## Fe6CoGe in P4/mmm
r2SCAN results
energy of formation: -0.07 eV per atom

## RhPt3 in I4/mmm
r2SCAN results
energy of formation: -0.03 eV per atom

## MoSi2-type FeAl2 in I4/mmm
r2SCAN results
energy of formation: -0.26 eV per atom
experiment: FeAl2 (P-1): formation enthalpy -18.9 kcal/mol (298 K)

## CsLiCl2 in P4/nmm
r2SCAN+rVV10 results
energy of formation: -2.23 eV per atom